Calculated properties

Calculations on sulvanite-type TaCu3S4 (P-43m) with DFT (r2SCAN) yield a r2SCAN-calculated ε_inf of 5.97.

With DFT (r2SCAN), we obtain for α-PbO2-type MgF2 a static dielectric constant ε0 of 5.4. Experiment gives MgF2 (tetragonal, P42/mnm) a static permittivity of 5.165 (at 32.9 GHz).